We ran TASK on As_S (5-fold site) in LaYS3 (P2_1/m) (1 of 24 replaced) and found that its net spin moment of the cell is 1 μB.
We ran r²SCAN+D3(BJ) on Na3BrI2 (I4/mmm) (remark: doubtful: it includes the strain energy of another functional's geometry) and found that its formation energy is -1.8 eV per atom.
When HfAgZn(110) surface (I4mm) (10.8 Å thick film) is calculated with LDA (VWN), the density of states within about 0.2 eV of the Fermi level is 0.710 states/eV per atom.
When Ag2CuSbSe4(100) surface (I-42m) (5.7 Å thick film) is calculated with r²SCAN, the work function is 5.0 eV.
When Zn_Zr^{0} (13-fold site) in Zr6FeZn (C2/m) (simulation box of 32 atoms) is calculated with r²SCAN+rVV10, the density of states within about 0.4 eV of the Fermi level is 1.007 states/eV per atom, the spin polarisation near the Fermi level is -6.58 %, the net spin moment of the cell is 4.416 μB and the largest spin moment on one atom is 2.321 μB.
When In2BiSb (P4mm) is calculated with rVV10, the volume is 31 Å³ per atom.
When V_Cr^{0} (4-fold site) in KCr3O8 (P-1) (simulation box of 36 atoms) is calculated with r²SCAN, the net spin moment of the cell is 5 μB and the largest spin moment on one atom is 2.383 μB.
We ran SCAN+rVV10 on the (100) surface of Sr4Sb2N (I4/mmm) (12.6 Å film) and found that its calculated band gap is 0.0 eV.
When Zr4TiAl3 (Fmmm) is calculated with MACE-MPA-0 (machine-learned potential), the shear modulus (Hill average) is 49.54 GPa, the Young's modulus (Hill average) is 129.2 GPa, the highest zone-centre vibration of the computed cell is 270.5 cm⁻¹, the Poisson's ratio (Hill average) is 0.304, the longitudinal speed of sound in a polycrystal is 5.792 km/s and the transverse speed of sound in a polycrystal is 3.075 km/s.
We ran r²SCAN on Ti_Hf in ScHfPt4Al2 (P-6m2) (1 of 4 replaced) and found that its lattice constant a is 4.232 Å, its lattice constant c is 8.677 Å, its mean distance from the doped site to its 8 nearest neighbours is 2.813 Å and its change in volume per atom is -0.688 %.
We ran HSE06 on Y6PSe3S2(010) surface (C2/m) (17.7 Å thick film) and found that its work function is 2.4 eV.
We ran r²SCAN on La2FeCoCGe2(010) surface (Cm) (10.1 Å thick film) and found that its work function is 3.7 eV.
When CuHgO2(010) surface (C2/m) (7.5 Å thick film) is calculated with r²SCAN, the surface energy is 1.4 J/m².
When ordered LaGa0.8Al0.2(110) surface (P4/mmm) (10.5 Å thick film) is calculated with PBEsol, the density of states within about 0.2 eV of the Fermi level is 0.708 states/eV per atom.
When TiTa2W8 (C2/m) is calculated with PBEsol, the elastic Debye temperature is 333.8 K.
When ordered GaP0.875As0.125 (Cm) is calculated with HSE06, the calculated widest gap near the Fermi level is 2.182 eV and the calculated gap between filled and empty levels is 2.182 eV.
We ran optB88-vdW on W substituting for Sc in YSc2InN (P2/m) (1 in 12) (remark: doubtful: it includes the strain energy of another functional's geometry) and found that its substitution energy is 2.7 eV.
We ran HSE06 on WRh5(10-10) surface (P-62m) (16.3 Å thick film) (remark: doubtful: it includes the strain energy of another functional's geometry) and found that its surface energy is 2.8 J/m².
When the (10-10) surface of NbCoP (P-62m) (5.2 Å film) is calculated with HSE06, the calculated band gap is 0.0 eV.
We ran r²SCAN on C_i^{0} in TiVCSi (Pmm2) (32-atom cell, μi = μi(pure element)) and found that its formation energy is 0.3 eV.
When V_Ge^{0} in Ca3AuSn3Ge2 (P31m) (27-atom cell, μi = μi(pure element)) is calculated with N12 (remark: doubtful: it includes the strain energy of another functional's geometry), the formation energy is 0.8 eV.
When Cd3S2Se(10-10) surface (P6_3mc) (10.9 Å thick film) is calculated with HSE06, the surface energy is 0.3 J/m².
When FeIr3Ag2Rh10 (Pmm2) (close dopant pair) is calculated with HSE06 (remark: doubtful: it includes the strain energy of another functional's geometry), the interaction energy of the pair (negative for attraction) is -0.145 eV.
When a neutral Hf-on-Al antisite (site 2 of 2) in Sr3Al2Hf3O12 (R3) (40-atom cell) is calculated with PBEsol (remark: doubtful), the net spin moment of the cell is 0.467 μB and the largest spin moment on one atom is 0.044 μB.